Computed values

formula	case	theory	remark	Bader atomic charge q(N) in the electronic ground state [e]	final-state partial charge on N from Bader analysis, including the charge of the core hole [e]	core-hole-induced increase in the adsorbate's Bader electron count (overestimates CT)
amorphous HfO2 with a surface OH density of 6.7 nm⁻²	N atom (in C4H12HfN2; bonded to 2 C and Hf) of the adsorbed product of the step O-H* + O-Hf(NMe2)3* → (O)2Hf(NMe2)2* + HNMe2 (earlier: Hf(NMe2)4 binds at O-H and loses NMe2 as HNMe2), areal coverage of 0.84 per square nanometer	r²SCAN on r²SCAN+rVV10 geometries	one small patch, and a learned potential made the glass; the product may have lower forms	-1.31	-1.20	0.22